Simulation summary

- ordered In0.25Ga0.75P0.5As0.5 in Pmm2, V(P)× (next to 2 Ga and 2 In), periodic cell with 32 atoms: AM05 (remark: doubtful) total spin moment m_s of the cell 0.485 μB, largest single-site spin moment (m_max) 0.091 μB
- HgZn5S6 in P3m1, P(S) (site 5 of 6), 1 out of 24: DFT-HSE06 (remark: doubtful: it includes the strain energy of another functional's geometry) substitution energy E_sub 2.8 eV
- ordered Ga0.8Al0.2P0.2Sb0.8 in R3m: DFT-r2SCAN computed band gap 0.0 eV
- AuCu2 in I41/amd, (001) surface, 17.2 Å film: DFT-r2SCAN E_surf 1.2 J/m2